Q: What does r²SCAN+rVV10 give for TiTaSi (space group Fddd)?
A: The work of adhesion to Cu(111) (r2SCAN+rVV10) is 4.02 J m⁻² and the ratio of work of adhesion to work of cohesion for the interface with Cu(111) (DFT, r2SCAN+rVV10) is 1.078.

Q: What does r²SCAN+rVV10 give for ScTi2N2 (space group Immm)?
A: The work of adhesion to Cu(111) (r2SCAN+rVV10) is 2.41 J m⁻², the excess energy per unit area of the interface with copper (111) at the r²SCAN+rVV10 level is 1.27 J m⁻² and the ratio of work of adhesion to work of cohesion for the interface with Cu(111) (DFT, r2SCAN+rVV10) is 0.65.

Task: estimate the r²SCAN+rVV10 result for Ti2Ni2Si3 (space group Cmcm) (partner: Cu(111), face: (0 1 0)).
Answer: work of adhesion to Cu(111) (r2SCAN+rVV10) 3.09 J m⁻²

Q: What does r²SCAN+rVV10 give for Ni2PtSi (space group I4/mcm)?
A: The work of adhesion to Cu(111) (r2SCAN+rVV10) is 3.77 J m⁻², the excess energy per unit area of the interface with copper (111) at the r²SCAN+rVV10 level is 0.31 J m⁻² and the ratio of work of adhesion to work of cohesion for the interface with Cu(111) (DFT, r2SCAN+rVV10) is 1.011.

Task: estimate the r²SCAN+rVV10 result for LaGa2Al2 (space group I4/mmm).
Answer: work of adhesion to Cu(111) (r2SCAN+rVV10) 2.39 J m⁻²

Q: What does r²SCAN+rVV10 give for Sc2CrC3 (space group Pbam)?
A: The work of adhesion to Cu(111) (r2SCAN+rVV10) is 3.36 J m⁻² and the ratio of work of adhesion to work of cohesion for the interface with Cu(111) (DFT, r2SCAN+rVV10) is 0.902.

Q: What does r²SCAN+rVV10 give for alpha-ThSi2-type lanthanum disilicide?
A: The work of adhesion to Cu(111) (r2SCAN+rVV10) is 2.13 J m⁻², the excess energy per unit area of the interface with copper (111) at the r²SCAN+rVV10 level is 0.66 J m⁻² and the ratio of work of adhesion to work of cohesion for the interface with Cu(111) (DFT, r2SCAN+rVV10) is 0.571.

Task: estimate the r²SCAN+rVV10 result for Fe3C-type Pt3Si.
Answer: work of adhesion to Cu(111) (r2SCAN+rVV10) 3.30 J m⁻², excess energy per unit area of the interface with copper (111) at the r²SCAN+rVV10 level 0.44 J m⁻² and ratio of work of adhesion to work of cohesion for the interface with Cu(111) (DFT, r2SCAN+rVV10) 0.886

Q: What does r²SCAN+rVV10 give for Sc4HfN5 (space group Immm) (partner: Cu(111))?
A: The work of adhesion to Cu(111) (r2SCAN+rVV10) is 1.71 J m⁻², the ratio of work of adhesion to work of cohesion for the interface with Cu(111) (DFT, r2SCAN+rVV10) is 0.46 and the excess energy per unit area of the interface with copper (111) at the r²SCAN+rVV10 level is 1.86 J m⁻².

Task: estimate the r²SCAN+rVV10 result for Zr3Co (space group Cmcm).
Answer: work of adhesion to Cu(111) (r2SCAN+rVV10) 3.35 J m⁻²